First-principles data

Sc8Au2C3N3 [P-3m1]; r²SCAN; Sc 3d partial density of states at the Fermi level per eV per Sc atom 0.55; Au 5d partial density of states at the Fermi level per eV per Au atom 0.061; C 2p partial density of states at the Fermi level per eV per C atom 0.52; N 2p partial density of states at the Fermi level per eV per N atom 0.048
orthorhombic Sc3Pd2Ga7 [Cmmm, orthorhombic]; r²SCAN; Ga 4p orbital occupancy per atom 2.3; occupied Ga 4p band center relative to the Fermi level -3.34 eV
monoclinic C15H12N2O2S [P21, monoclinic]; r2SCAN+rVV10; avg. Bader charge (C) 0.25 e; avg. Bader charge (H) 0.11 e; avg. Bader charge (O) -1.19 e; avg. Bader charge (N) -1.31 e; avg. Bader charge (S) -0.03 e
rhombohedral Sr2Pd3Cu [R-3m, rhombohedral]; r²SCAN; avg. Bader charge (Sr) 1.29 e; avg. Bader charge (Pd) -0.79 e; avg. Bader charge (Cu) -0.22 e
triclinic PbThCl14 [P1, triclinic]; r2SCAN+rVV10; ΔE_f -1.08 eV atom⁻¹
trigonal CaInVCl6 [P312, trigonal]; r2SCAN+U+rVV10; magnitude of e²qQ/h at the In site 28.8 MHz; maximum indium nuclear quadrupole resonance (NQR) frequency 4.80 MHz; EFG V_zz (V) 7.30 ×10²¹ V/m²; quadrupole asymmetry parameter for vanadium 0.00; magnitude of e²qQ/h at the V site 9.18 MHz; maximum vanadium nuclear quadrupole resonance (NQR) frequency 1.97 MHz
BiU2N2 [I4/mmm]; r²SCAN; site-projected magnetic moment of Bi -0.23 Bohr magnetons; site-projected magnetic moment of U 1.41 Bohr magnetons; site-projected magnetic moment of N -0.13 Bohr magnetons
Sc16O15 [R-3m]; r²SCAN; Sc 3d orbital occupancy per atom 1.7; occupied Sc 3d band center relative to the Fermi level -3.70 eV; O 2p orbital occupancy per atom 5.0; occupied O 2p band center relative to the Fermi level -7.39 eV